Computed values

LaMn<sub>2</sub>B<sub>2</sub> (I4/mmm) by r2SCAN → single-crystal elastic constant C11 213 GPa, single-crystal elastic constant C12 89.1 GPa, single-crystal elastic constant C13 73.8 GPa, single-crystal elastic constant C33 158 GPa, single-crystal elastic constant C44 50.9 GPa, single-crystal elastic constant C66 97.4 GPa
MoInSn (Fddd) by r2SCAN → CIELAB lightness L* 74, CIELAB red-green coordinate a* 1, b* 0.00, CIELAB chroma C* 1